Calculated properties

Calculations on the reaction O-H* + O-P(NMe2)2* → (O)2P(NMe2)* + HNMe2 (later ligand exchange; following O-H* + P(NMe2)3 → O-P(NMe2)2* + HNMe2; the grafted P is bonded to one O of the surface) on OH-covered a-SiO2 with 4.1 OH sites per nm² (simulation box cross-sectional area: 1.45 nm2) with transition-state theory on rev-vdW-DF2//r²SCAN+rVV10 (remark: r2SCAN+rVV10 missed its lab check on barriers; a lower path may exist; one patch of a glass that a learned potential made) yield a lg(k/s⁻¹) for passage through the transition state at 100 °C of -0.2, a lg(k/s⁻¹) for passage through the transition state at 200 °C of 2.8, a lg(k/s⁻¹) for passage through the transition state at 300 °C of 4.7 and a lg(k/s⁻¹) for passage through the transition state at 400 °C of 6.1.